First-principles data

Compound  Symmetry  Theory  Remark  Highest phonon wavenumber at q = 0 (without LO–TO splitting) [cm^-1]
ordered GeS₀.₄Se₀.₂Te₀.₄  I4mm, #107  PET-MAD-S 1.6 (machine-learned potential)  without LO-TO splitting  271